DFT results

H₂O₂ adsorbate on Si(111) with a complete Si–H termination layer, molecular adsorption, coverage 0.87 nm⁻²; HSE06-D3//r2SCAN+rVV10 (remark: not checked against measurements; at best metastable, as a reacted form is lower in r2SCAN+rVV10); adsorption energy E_ads (negative = exothermic): -0.17 eV
MgCp2 adsorbed on Si0.5Ge0.5(100)-(2×1), with one H on each dimer atom, coverage 0.82 per nm², intact; r2SCAN+rVV10 (remark: not checked against measurements; one random arrangement of the alloy); adsorption energy E_ads (negative = exothermic): -0.50 eV
N2H4 adsorbed on amorphous Al2O3 with 7.2 F per nm², coverage 0.90 per nm², intact; rev-vdW-DF2//r2SCAN+rVV10 (remark: not checked against measurements; one small patch, and a learned potential made the glass; the surface is metastable, as it has a lower form); adsorption energy E_ads (negative = exothermic): -1.76 eV
H₂S adsorbed on α-cristobalite SiO₂(101) with 4.9 Si-CH₃ per nm², molecular adsorption, coverage 0.61 nm⁻²; r2SCAN+rVV10 (remark: not checked against measurements); adsorption energy E_ads (negative = exothermic): -0.23 eV
C-precovered Mo(110) (8.9 C per nm²) with adsorbed MoOBr₃, slab area 1.12 × 10⁻¹⁴ cm² per cell; optB88-vdW//rev-vdW-DF2 (remark: the same calculation in rev-vdW-DF2 missed its lab check on clean surfaces; the surface itself rearranges; an adsorbed state may be short-lived; the layer has a lower arrangement that the search missed; may include a further rebuilding of the surface); E_ads (negative if bound): -5.76 eV; ΔΔE_ads vs. clean surface (positive = weaker binding): 0.05 eV
Al(NMe2)3 adsorbed on fluorinated monoclinic HfO2(-111), with 18.3 F per nm², coverage 0.76 per nm², intact; HSE06-D3//r2SCAN+rVV10 (remark: not checked against measurements; counts from the monomer, though the vapour can be largely dimers; the surface is metastable, as it has a lower form; a bond of the surface opens); adsorption energy E_ads (negative = exothermic): -2.05 eV
CH₃NCO(ads) on Ru(101̄1); RPBE//rev-vdW-DF2 (remark: the same calculation in rev-vdW-DF2 missed its lab check); E_ads (negative if bound): -1.04 eV; energy of formation from CH₄(g), NH₃(g), H₂O(g) and H₂(g): 2.86 eV